tetragonal scheelite NbLuO$_{4}$ by DFT (PBEsol) => theoretical electronic band gap 3.72 eV
GaPdLaN in P4/nmm by PET-OMAD-S (machine-learned potential) => volume per atom 17.3 Å³/atom